Calculated properties

Y$_2$AlSi in Pmc2$_1$, #26 was studied in DFT (r2SCAN), where its Y 4d contribution to N(E$_F$) in states per eV per Y atom equals 0.57, its Al 3p contribution to N(E$_F$) in states per eV per Al atom equals 0.21 and its Si 3p contribution to N(E$_F$) in states per eV per Si atom equals 0.095.
Within r2SCAN+rVV10, RbAg$_2$TeBr$_8$ in P$\bar{1}$, #2 is found to have an Ag–Br nearest-neighbor distance of 2.62 angstrom, a Te–Br nearest-neighbor distance of 2.70 angstrom and a Rb–Br nearest-neighbor distance of 3.38 angstrom.
Within hybrid DFT (HSE06), BaNi3FeO8 in C2/m is found to have a theoretical VBM–CBM gap of 2.06 eV.
CsRuSe$_2$ in C2/c, #15 was studied in r2SCAN+rVV10, where its hole effective mass at 6° from [101] equals 1.2 m_e, its hole effective mass at 14° from [10$\bar{1}$] equals 1.6 m_e and its m$_h$* (∥ b) equals 2.9 m_e.
Mg$_4$GaBi$_2$ in P1, #1 was studied in DFT (r2SCAN), where its elastic stiffness C24 equals -3.5 GPa, its elastic stiffness C25 equals 2.8 GPa, its elastic stiffness C26 equals 4.9 GPa, its elastic stiffness C34 equals -2.9 GPa, its elastic stiffness C35 equals -0.8 GPa and its elastic stiffness C36 equals 6.6 GPa.
La$_2$YMg$_3$Ir$_2$Pt in Amm2, #38 was studied in DFT (r2SCAN), where its incompressibility equals 86 GPa.
Within DFT (r2SCAN), HfCu$_2$Zn$_3$ in P6/mmm, #191 is found to have an interband part of Im ε(ω) at a photon energy of 0.5 eV of 70, an interband part of Im ε(ω) at a photon energy of 0.75 eV of 70, an interband part of Im ε(ω) at a photon energy of 1 eV of 40, an interband part of Im ε(ω) at a photon energy of 1.25 eV of 29, an interband part of Im ε(ω) at a photon energy of 1.5 eV of 22 and an interband part of Im ε(ω) at a photon energy of 2 eV of 15.
Within hybrid DFT (HSE06), Rb$_2$Hg$_2$IrO$_6$ in P$\bar{1}$, #2 is found to have a theoretical VBM–CBM gap of 1.93 eV.
Within DFT (r2SCAN), NbWMn4 in F-43m is found to have a real part of the dielectric function at 633 nm of 1.9 and an imaginary part of the dielectric function at 633 nm of 30.
Within r2SCAN+rVV10, NaTlZrCl$_6$ in P$\bar{3}$1c, #163 is found to have a m* of holes parallel to the (001) plane of 0.88 m_e and a c-axis hole effective mass of 0.83 m_e.
AuSbO$_3$ in C2/m, #12 was studied in hybrid DFT (HSE06), where its theoretical minimum direct band gap equals 0.51 eV, its bandgap calculated with spin–orbit coupling (SOC) equals 0.44 eV and its theoretical direct gap E$_g$,dir with spin-orbit coupling included equals 0.44 eV.
CsRb2Au3Sb2 in R-3m was studied in r2SCAN+rVV10, where its electron effective mass in the ab plane equals 0.24 m_e and its conduction-band effective mass along c equals 0.65 m_e.
Within r2SCAN+rVV10, CaEu2AsBr3 in P4/mmm is found to have a CIE 1976 lightness of 51, a color coordinate a* of -1, a b* coordinate in CIELAB colour space of 2 and a CIELAB chroma of 2.
Within DFT (r2SCAN), TbIrIn in P-62m is found to have a DOS(E$_F$) (with SOC) of 0.62 per eV per atom.
Within r2SCAN+rVV10, Ac6CrSi2S14 in P1 is found to have a Si–S nearest-neighbor distance of 2.10 angstrom, a Cr–S nearest-neighbor distance of 2.51 angstrom and an Ac–S nearest-neighbor distance of 2.92 angstrom.
Within r2SCAN+rVV10, ordered Rb$_2$Se$_{0.8}$S$_{0.2}$ in I4/m, #87 is found to have an average Bader volume of Rb of 31.5 Å3, an average Bader volume of Se of 53.1 Å3 and an average Bader volume of S of 46.9 Å3.